DFT results

## RbK5Br6 (C2/m), on the lattice of RbK5Cl6
PBE0 results
calculated electronic band gap: 6.85 eV

## SnMgO$_{2}$, 2D form, uniaxial strain ε$_{xx}$ = +1.5%, x ∥ shortest lattice vector
HSEsol results
calculated electronic band gap: 3.28 eV

## RhCo (Fd$\bar{3}$m)
DFT-r2SCAN results
calculated electronic band gap: 0.00 eV

## hcp Lu, pressurized to 2 GPa
DFT-PBE results
calculated electronic band gap: 0.00 eV
measured: Lu (P63/mmc) at ambient pressure: band gap = 0 eV (a metal, no gap)

## KNaSe (P4/nmm)
LDA (VWN) results
calculated electronic band gap: 1.87 eV

## Ag2H2PCl (Pm), +0.5% biaxial strain in the (100) plane
PBE+D3 results
calculated electronic band gap: 0.85 eV

## SbB7N8 (Cm), on the lattice of AlB7N8
WC results
calculated electronic band gap: 0.00 eV

## PdPb4 (Ccce), +1% uniaxial strain along [010], other dimensions held
DFT-PBEsol results
calculated electronic band gap: 0.00 eV

## In$_{2}$PAs (P$\bar{4}$m2), (001) in-plane biaxial strain of +1.5%
DFT-PBE results
calculated electronic band gap: 0.00 eV

## HfMo$_{2}$TiO$_{8}$ (P2/m), +1.5% uniaxial strain parallel to [001]
DFT-r2SCAN results
calculated electronic band gap: 0.00 eV

## Pt$_{4}$GeSi$_{3}$ (Pm), (100) in-plane biaxial strain of -2.4%
DFT (LDA) results
calculated electronic band gap: 0.00 eV

## Ga$_{2}$S$_{2}$Te (I4$_{1}$md), (001) in-plane biaxial strain of -3.6%
PBE0@PBE results
calculated electronic band gap: 3.38 eV

## GeSn$_{3}$O$_{4}$ (P4mm)
rev-vdW-DF2 results
calculated electronic band gap: 0.54 eV

## Si2N2O (Cmc21), +1.2% biaxial strain in the (001) plane
GW (G0W0 from PBEsol) results
calculated electronic band gap: 6.90 eV

## MgGeO$_{2}$ (C2/m)
HSE06@PBE results
calculated electronic band gap: 3.40 eV

## PbSiC$_{2}$ (P3m1), (10$\bar{1}$0) in-plane biaxial strain of -1%
GW (G0W0 from PBE) results
calculated electronic band gap: 1.20 eV

## MnCoPt$_{6}$ (P4/mmm)
DFT-PBEsol results
calculated electronic band gap: 0.00 eV

## Sn$_{2}$SSe$_{3}$ (P3m1), (0001) in-plane biaxial strain of -2.25%
DFT (LDA) results
calculated electronic band gap: 0.29 eV

## Zr$_{5}$Al$_{2}$C$_{3}$ (R$\bar{3}$m), -3% uniaxial strain parallel to [11$\bar{2}$0]
optB88-vdW results
calculated electronic band gap: 0.00 eV

## RuCoNiSi$_{6}$ (P3m1)
DFT-PBEsol results
calculated electronic band gap: 0.00 eV

## LiAgF$_{4}$ (P2$_{1}$/c), +4.5% uniaxial strain parallel to [100]
PBE0@PBE results
calculated electronic band gap: 4.53 eV

## MoO$_{3}$, 2D form, biaxial in-plane strain ε = -0.75%
PBE+SOC results
calculated electronic band gap: 1.45 eV

## Cd$_{2}$SeTe (R$\bar{3}$m), (0001) in-plane biaxial strain of +2.4%
DFT-PBEsol results
calculated electronic band gap: 0.00 eV

## In$_{6}$GaP$_{5}$As$_{2}$ (I4mm)
WC results
calculated electronic band gap: 0.00 eV